Formula; Symmetry; System; Theory; Remark; γ_surf [J/m2]
fcc Ir; Fm-3m, no. 225; (110) face, 16.3-Å-thick slab; optB88-vdW; doubtful: it includes the strain energy of another functional's geometry; 3.15
Cd₂ZnSe₃; I-4m2, no. 119; (100) face, 8.5-Å-thick slab; TPSS; doubtful: it includes the strain energy of another functional's geometry; 0.26